DFT results

[r2SCAN meta-GGA] hafnium vanadium oxide HfVO4, (001) film, ~10 Å thick ({110} of the parent tetragonal lattice): density of states within about 0.2 eV of the Fermi level = 0.218 states/eV per atom, spin polarisation near the Fermi level = 100 %, largest spin moment on one atom = 1.203 μB
[HISS] intermetallic Sc3Cu2Ga9 (space group C2/m, No. 12), Zr(Sc) (next to 2 Cu and 10 Ga), site fraction 1/6: density of states within about 0.4 eV of the Fermi level = 0.257 states/eV per atom
[r2SCAN+rVV10] InGa3Al4P8 (space group R3m), neutral Ga-on-Al antisite (site 1 of 4), 48-atom cell, from the pure elements: formation energy = 0.46 eV
[DFT (PBEsol)] Y2CoRh3B4C2 (space group C222): volume = 11.6 Å³ per atom
[HSE06 hybrid DFT] scandium thiophosphate (ScPS4), Ti(Sc) in a sheet, site fraction 1/6: ionization potential = 6.63 eV
[DFT (PBEsol)] Ba3In2O5Se (space group P4/mmm), P substituting for Se, 1 in 4: net spin moment of the cell = 1 μB, largest spin moment on one atom = 0.685 μB
[HSE06 hybrid DFT] MnPdTe2 (space group R3m), sheet, 3 layers: net magnetic moment = 0.98 μB per atom
[r2SCAN+D3(BJ)-ATM] Ta2BSe2, sheet: work function = 5.27 eV
[HSE06 hybrid DFT] La3Pt2NiZnSn2(010) slab (space group Amm2, No. 38), 6.5 Å slab (remark: doubtful: it includes the strain energy of another functional's geometry): surface energy = 1.03 J/m²
[optB88-vdW] niobium molybdenum chromium nitride Nb3Mo2CrN6 (space group C2/m, No. 12) (remark: not the ground state; doubtful): density of states within about 0.4 eV of the Fermi level = 0.463 states/eV per atom
[r2SCAN meta-GGA] beryllium mercury zinc telluride Be2HgZn3Te6 (space group Cm, No. 8), V(Zn) (q = 0) (site 3 of 3), supercell size: 36 atoms: mean outward shift of the defect site's first shell of neighbours = -0.117 Å, largest shift of a host atom = 0.193 Å
[PBEsol+D3(BJ)] Sr4SbTe2Cl(100) slab (space group I4/mmm, No. 139), 16.3 Å slab: electron affinity = 1.96 eV
[r2SCAN meta-GGA] indium aluminum nitride In4Al3N7 (space group I-4m2, No. 119), C(N) (site 3 of 4), 14.3% C doping: lattice constant a = 3.317 Å, lattice constant c = 34.09 Å, mean distance from the doped site to its 4 nearest neighbours = 2.121 Å, change in volume per atom = 1.826 %
[r2SCAN+rVV10] Ge3Sb2Se3Te3 (space group P1), neutral Ge vacancy (site 2 of 3), 33-atom cell: density of states within about 0.4 eV of the Fermi level = 0.228 states/eV per atom
[HLE17] AgAlSeSO8 (space group Cm, No. 8) (remark: doubtful): hole mass (harmonic mean over directions) = 4.046 m_e
[r2SCAN meta-GGA] intermetallic Mg2InBi (space group P4/mmm, No. 123), As(Bi), site fraction 1/8: density of states within about 0.4 eV of the Fermi level = 0.348 states/eV per atom